When a neutral N vacancy (next to 4 In) in In2AlN2As (P3m1) (24-atom cell, from the pure elements) is calculated with DFT (PBEsol), the E_f is 1.27 eV.
When a 2D slab of LaH2Cl is calculated with r2SCAN meta-GGA, the CBM depth below vacuum is 3.84 eV.
When zirconium at the tungsten position (site 1 of 3) in hexagonal tungsten molybdenum carbide (W5Mo2C7) (P-6m2, #187) (20% Zr) is calculated with rSCAN, the average DOS within approximately ±0.4 eV of the Fermi level is 0.300 states/eV per atom.
When the (001) surface of InGa2AlSe6 (C2/c) (6.5 Å film) is calculated with r2SCAN meta-GGA, the ⟨dNN⟩ is 2.412 Å, the separation of the film's two opposite outermost atomic planes is 5.986 Å and the shortest interatomic contact is 2.359 Å.
When the neutral nickel self-interstitial in triclinic Y3NiAl3 intermetallic (P-1, #2) (28-atom cell, from the pure elements) is calculated with vdW-DF-C09 (remark: doubtful: it includes the strain energy of another functional's geometry), the E_f is 0.04 eV.
We ran HSE06 hybrid DFT on rubidium at the strontium position in tetragonal SrHfO3 (1 in 8) (remark: doubtful) and found that its M_tot per cell is 1 μ_B.
When neutral strontium on the platinum site (site 1 of 3) in tetragonal Sr2Pt4Zn3In intermetallic (P-4m2, #115) (30-atom cell) is calculated with r2SCAN meta-GGA, the average DOS within approximately ±0.4 eV of the Fermi level is 0.390 states/eV per atom.
When the (10-10) surface of hexagonal CaIrSn intermetallic (P-62m, #189) (6.2 Å film) is calculated with MACE-MPA-0 (machine-learned potential), the specific surface energy is 0.98 J m-2.
We ran WC on monoclinic ordered Zn0.5Cd0.5O2 (P21/c, #14) (remark: doubtful) and found that its average electron effective mass is 1.29 m₀.
We ran r2SCAN+rVV10 on a neutral missing cesium atom (site 3 of 3) in monoclinic Cs3RbCd2Pb2 intermetallic (Pm, #6) (32-atom cell) and found that its M_tot per cell is 1 μ_B and its largest local spin magnetic moment μ_spin is 0.096 μ_B.
When a (100) film of HfTa2Al2 (about 11 Å thick (on the ordered crystal's own axes), with In for the outermost Al) is calculated with HSE06 hybrid DFT, the work function Φ is 4.30 eV.
We ran PET-OMat-S (machine-learned potential) on trigonal Cd2Hg4S5Te (P3, #143) and found that its elastic constant C44 is 13.24 GPa, its highest Gamma-point phonon wavenumber of the calculated cell is 261.2 1/cm, its Hill-averaged Poisson ratio is 0.353, its longitudinal sound speed in the polycrystalline material is 3.232 km s⁻¹, its transverse acoustic velocity vT in polycrystalline form is 1.540 km s⁻¹ and its Debye temperature ΘD from the average sound velocity is 169.3 K.
We ran vdW-DF3-opt1 on the (100) surface of TaNi4Ga (C2/m) (8.5 Å film) and found that its average DOS within approximately ±0.2 eV of the Fermi level is 0.661 states/eV per atom.
We ran HSE06 hybrid DFT on a neutral missing oxygen atom (4-fold site) in triclinic manganese vanadium oxide (Mn2V2O7) (P-1, #2) (66-atom cell, from the pure elements) (remark: doubtful: it includes the strain energy of another functional's geometry) and found that its E_f is 3.42 eV.
When a neutral missing selenium atom (next to 4 Zn) in trigonal zinc indium selenide (Zn3In2Se6) (P3m1, #156) (33-atom cell) is calculated with PBE0, the theoretical maximum gap around the Fermi energy is 1.376 eV.
We ran DFT (PBEsol) on orthorhombic zirconium copper germanide (ZrCuGe) (Pnma, #62) and found that its average volume per atom is 15.8 Å^3/atom.
We ran DFT (PBEsol) on a neutral missing antimony atom (site 3 of 3) in triclinic CdSb6S8I4 (P-1, #2) (38-atom cell) and found that its mean outward NN displacement Δr around the defect is 0.273 Å and its maximum displacement of a host atom from its unrelaxed position is 0.745 Å.
When neutral antimony on the scandium site in rhombohedral ScZn2SbO6 (R3, #146) (40-atom cell, from the pure elements) is calculated with r2SCAN meta-GGA (remark: doubtful), the E_f is 7.89 eV.
We ran HSE12 on the (111) surface of cubic niobium ruthenium boride (Nb2Ru6B) (Fm-3m, #225) (13.6 Å film) and found that its work function Φ is 4.64 eV.
We ran DFT (PBEsol) on tellurium at the antimony position in triclinic ordered GaP0.75Sb0.25 (P1, #1) (1 in 4) and found that its ΔE_sub is 0.35 eV.
When a neutral missing oxygen atom in trigonal barium platinum bismuth oxide (BaPtBiO6) (P312, #149) (27-atom cell, from the pure elements) is calculated with SevenNet-l3i5 (machine-learned potential), the E_f is 1.31 eV.
When sulfur at the nitrogen position (next to 1 Al and 2 Si) in monoclinic SrAlSiN3 (P21, #4) (1 in 24) is calculated with HSE06 hybrid DFT, the theoretical maximum gap around the Fermi energy is 4.208 eV and the theoretical gap between the highest occupied and lowest unoccupied levels is 0.000 eV.
When trigonal silver chromium oxide (Ag2CrO2) (P-3m1, #164) is calculated with HSE06 hybrid DFT, the average DOS within approximately ±0.2 eV of the Fermi level is 0.215 states/eV per atom, the spin polarization P close to the Fermi level is 75.22 % and the largest local spin magnetic moment μ_spin is 2.555 μ_B.
We ran DFT (PBEsol) on mercury at the indium position in cubic PtIn2 intermetallic (Fm-3m, #225) (1 in 16) and found that its average DOS within approximately ±0.4 eV of the Fermi level is 0.404 states/eV per atom.
When MgVI4 (P2/m) is calculated with HISS, the average electron effective mass is 0.47 m₀.
When hafnium at the zirconium position (8-fold site) in hexagonal zirconium copper antimonide (Zr5CuSb3) (P63/mcm, #193) (1 in 20) is calculated with OFR2 (remark: doubtful: it includes the strain energy of another functional's geometry), the ΔE_sub is 0.40 eV.
When L21 MnCo2Si is calculated with r2SCAN meta-GGA, the cell parameter a is 5.585 Å. Measurements on it find a = 5.654 Å.
When the (001) surface of tetragonal rhodium tungsten oxide (Rh2WO6) (P42/mnm, #136) (4.5 Å film) is calculated with HSE06 hybrid DFT, the theoretical minimum direct band gap is 1.512 eV.
When rhombohedral Mg2Cd3S4Se (R3m, #160) is calculated with PET-OMat-S (machine-learned potential), the elastic constant C44 is 15.19 GPa and the Hill-averaged Poisson ratio is 0.346.
We ran HSE06 hybrid DFT on a (100) film of Mg2LaZn2 (about 9 Å thick (on the ordered crystal's own axes), with Y for the outermost La) and found that its theoretical VBM–CBM gap is 0.00 eV.
We ran DFT-LDA on a neutral Al-on-Ga antisite (site 4 of 5) in Ga5Al2P4Sb3 (Cm) (42-atom cell) and found that its theoretical gap between the highest occupied and lowest unoccupied levels is 0.000 eV.
We ran vdW-DF2 on a neutral lithium interstitial defect in trigonal TaNbSi3C5 (P3m1, #156) (40-atom cell) and found that its average DOS within approximately ±0.4 eV of the Fermi level is 0.320 states/eV per atom.